Calculated properties

At the r2SCAN level, garnet-type Na3Ga3Te2O12 shows a magnetic moment per atom of 0.00 μ_B/atom.
According to r2SCAN, Hf2Zn3Al3 (Pmmm) has a bulk modulus B_0 of 116 GPa.